First-principles data

HfIrSn in F-43m, (110) surface, 11.1 Å film / mBEEF / density of states within about 0.2 eV of the Fermi energy: 0.873 states/eV per atom
rhombohedral palladium monotelluride in R3m / vdW-DF-cx / density of states within about 0.2 eV of the Fermi energy: 0.459 states/eV per atom
(110) tetragonal Ta3W5 surface in P4/mmm, slab thickness = 11.3 Å / r2SCAN meta-GGA / density of states within about 0.2 eV of the Fermi energy: 0.638 states/eV per atom
MgNbCo2, (110)-oriented slab, thickness ~9 Å, Ir replacing the outermost Co atoms / optB86b-vdW / density of states within about 0.2 eV of the Fermi energy: 0.609 states/eV per atom
HfAuN, (010)-oriented slab, ~10 Å thick, indexed on the ordered crystal's axes, outermost Au replaced by Cu / HISS (remark: doubtful) / density of states within about 0.2 eV of the Fermi energy: 0.173 states/eV per atom
NbRu6Al5 in Immm, (001) surface, 12.7 Å film / SG4 / density of states within about 0.2 eV of the Fermi energy: 0.809 states/eV per atom
(10-10) hexagonal Mg3La3Pd2In surface in P-62m, slab thickness = 13.0 Å / HSE06 hybrid DFT / density of states within about 0.2 eV of the Fermi energy: 0.674 states/eV per atom
(100) tetragonal SrRhGa surface in P4/nmm, slab thickness = 13.1 Å / DFT (PBEsol) (remark: doubtful) / density of states within about 0.2 eV of the Fermi energy: 0.630 states/eV per atom